Computed values

We ran r2SCAN meta-GGA on Al$_3$La$_6$Ni$_4$RuSn (space group #187) and found that its Im ε$_{inter}$ at ħω = 0.5 eV is 72, its Im ε$_{inter}$ at ħω = 0.75 eV is 50, its Im ε$_{inter}$ at ħω = 1 eV is 39, its Im ε$_{inter}$ at ħω = 1.25 eV is 25, its Im ε$_{inter}$ at ħω = 1.5 eV is 23 and its Im ε$_{inter}$ at ħω = 2 eV is 20.